Computed values

Calculations on cesium hexachlorotantalate (F$\bar{4}$3m) with SCAN (remark: doubtful) yield a hole conductivity effective mass (directional harmonic mean) of 2.169 m_0.

With rev-vdW-DF2, we obtain for ScBiSb$_2$S$_3$Te$_3$ (Pm) a hole conductivity effective mass (directional harmonic mean) of 0.397 m_0 and a median of the optical transition energies of 2.316 eV.